Pt3HfS3Se5 (Pm) by r2SCANh -> calculated minimum direct energy gap 1.172 eV
hcp argon, at 8 GPa by HSE06+D3 -> calculated minimum direct energy gap 11.28 eV [experiment: Ar (fcc, Fm-3m) at ambient pressure: band gap = 14.2 eV]